Simulation summary

Calculations on Sc2Ga2P2SbAs [Pmm2, no. 25] (using the In2Ga2P2SbAs cell parameters) with DFT (PBE) yield a mean nearest-neighbor separation of 2.519 Å and an average Sc-site bond length (4 nearest neighbors) of 2.650 Å. With DFT (PBEsol), we obtain for rhombohedral antimony (+2.25% equibiaxial strain in (11-20), other strain components zero) a mean nearest-neighbor separation of 2.931 Å, a shortest center-to-vertex distance in the Sb coordination polyhedron of 2.931 Å and a d_max from Sb to its first coordination shell of 3.407 Å. Calculations on GeSi3 [P-4m2, no. 115] (-4.5% equibiaxial strain in (001), other strain components zero) with DFT (PBEsol) yield a mean nearest-neighbor separation of 2.300 Å, a shortest center-to-vertex distance in the Si coordination polyhedron of 2.291 Å and a d_max from Si to its first coordination shell of 2.328 Å. Calculations on Ga2AlN3 [I-4m2, no. 119] (+1.5% shear deformation between [100] and [001]) with DFT (PBEsol) yield a mean nearest-neighbor separation of 1.917 Å, a shortest center-to-vertex distance in the N coordination polyhedron of 1.893 Å and a d_max from N to its first coordination shell of 1.954 Å. Calculations on BaCaSb4O12 [P-31m, no. 162] (+1.6% equibiaxial strain in (0001), other strain components zero) with DFT (PBEsol) yield a mean nearest-neighbor separation of 2.083 Å, a shortest center-to-vertex distance in the Sb coordination polyhedron of 2.014 Å and a d_max from Sb to its first coordination shell of 2.030 Å. With DFT (PBE), we obtain for a 2D slab of Re2S3Se a mean nearest-neighbor separation of 2.421 Å, a thickness excluding van der Waals radii of 3.402 Å, a length of lattice vector a of 3.075 Å, a unit cell dimension b of 5.787 Å and an average Re-site bond length (6 nearest neighbors) of 2.453 Å. With rev-vdW-DF2, we obtain for W2Mo2SeTe7 [P3m1, no. 156] (+3.6% shear deformation between [1-100] and [0001]) a mean nearest-neighbor separation of 2.708 Å, a shortest center-to-vertex distance in the Te coordination polyhedron of 2.729 Å and a d_max from Te to its first coordination shell of 2.749 Å. With PBE+D3(BJ), we obtain for Al2TeSe [P-6m2, no. 187] (+3% shear deformation between [11-20] and [0001]) a mean nearest-neighbor separation of 2.546 Å, a shortest center-to-vertex distance in the Se coordination polyhedron of 2.502 Å and a d_max from Se to its first coordination shell of 2.505 Å. With DFT (PBEsol), we obtain for Hg2Zn4Se3Te3 [P3m1] (+6.75% shear strain between [11-20] and [0001]) a mean nearest-neighbor separation of 2.535 Å, a shortest center-to-vertex distance in the Zn coordination polyhedron of 2.435 Å and a d_max from Zn to its first coordination shell of 2.637 Å. Calculations on CoCu [P63/mmc, no. 194] (+1.5% equibiaxial strain in (0001), other strain components zero) with DFT (PBEsol) yield a mean nearest-neighbor separation of 2.500 Å, a shortest center-to-vertex distance in the Cu coordination polyhedron of 2.500 Å and a d_max from Cu to its first coordination shell of 2.535 Å. Calculations on GaAl3P3As [R3m, no. 160] (uniaxially strained by +3% along [0001], zero transverse strain) with DFT (PBEsol) yield a mean nearest-neighbor separation of 2.402 Å, a shortest center-to-vertex distance in the P coordination polyhedron of 2.394 Å and a d_max from P to its first coordination shell of 2.414 Å. Calculations on GaInAsBi [P3m1, no. 156] (using the GaInAsSb cell parameters) with DFT (LDA) yield a mean nearest-neighbor separation of 2.516 Å and an average Bi-site bond length (4 nearest neighbors) of 2.686 Å. Calculations on Na3BaLuSe4 [P-43m, no. 215] (uniaxially strained by +1.5% along [001], zero transverse strain) with DFT (PBEsol) yield a mean nearest-neighbor separation of 2.829 Å, a shortest center-to-vertex distance in the Se coordination polyhedron of 2.699 Å and a d_max from Se to its first coordination shell of 3.082 Å. With DFT (PBE), we obtain for NbV3O8 [Cmmm, no. 65] (+6.75% shear deformation between [001] and [100]) a mean nearest-neighbor separation of 1.937 Å, a shortest center-to-vertex distance in the V coordination polyhedron of 1.893 Å and a d_max from V to its first coordination shell of 2.049 Å. With PBE+D3(BJ), we obtain for VSTe [P-3m1, no. 164] (using the MoSTe cell parameters) a mean nearest-neighbor separation of 2.454 Å and an average V-site bond length (6 nearest neighbors) of 2.515 Å. Calculations on Au3Cu3In2Sn [P3m1] (on the lattice of Au3Ag3In2Sn) with DFT (PBE) yield a mean nearest-neighbor separation of 2.765 Å and an average Cu-site bond length (10 nearest neighbors) of 2.978 Å. Calculations on MnPtAgGe [F-43m] (on the lattice of MnCoAgGe) with DFT (PBEsol) yield a mean nearest-neighbor separation of 2.597 Å and an average Pt-site bond length (8 nearest neighbors) of 2.597 Å. Calculations on a 2D slab of ZrSnSe4 (using the ZrSnS4 cell parameters) with DFT (LDA) yield a mean nearest-neighbor separation of 2.652 Å, a thickness excluding van der Waals radii of 3.297 Å and an average Se-site bond length (3 nearest neighbors) of 2.665 Å. Calculations on Pt6GeSi2 [P-6, no. 174] (uniaxially strained by +2% along [0001], zero transverse strain) with DFT (r2SCAN) yield a mean nearest-neighbor separation of 2.451 Å, a shortest center-to-vertex distance in the Ge coordination polyhedron of 2.416 Å and a d_max from Ge to its first coordination shell of 2.416 Å. Calculations on a 2D slab of VTe2 (vanadium ditelluride) with DFT (PBEsol) yield a mean nearest-neighbor separation of 2.664 Å, a thickness excluding van der Waals radii of 3.489 Å and an average V-site bond length (6 nearest neighbors) of 2.664 Å. With DFT (PBE), we obtain for PtPdSi2 [Pmc21, no. 26] (+4.5% shear deformation between [010] and [100]) a mean nearest-neighbor separation of 2.436 Å, a shortest center-to-vertex distance in the Si coordination polyhedron of 2.427 Å and a d_max from Si to its first coordination shell of 2.932 Å. Calculations on In2AlAs3 [P3m1, no. 156] (using the In2AlSb3 cell parameters) with DFT (PBEsol) yield a mean nearest-neighbor separation of 2.721 Å and an average As-site bond length (4 nearest neighbors) of 2.771 Å. Calculations on Ga2AlSb3 [Pm, no. 6] (uniaxially strained by +2% along [001], zero transverse strain) with DFT (r2SCAN) yield a mean nearest-neighbor separation of 2.674 Å, a shortest center-to-vertex distance in the Sb coordination polyhedron of 2.671 Å and a d_max from Sb to its first coordination shell of 2.707 Å. With PBE+D3(BJ), we obtain for SnSeS [P1, no. 1] (+1% equibiaxial strain in (001), other strain components zero) a mean nearest-neighbor separation of 2.637 Å, a shortest center-to-vertex distance in the Se coordination polyhedron of 2.710 Å and a d_max from Se to its first coordination shell of 2.748 Å.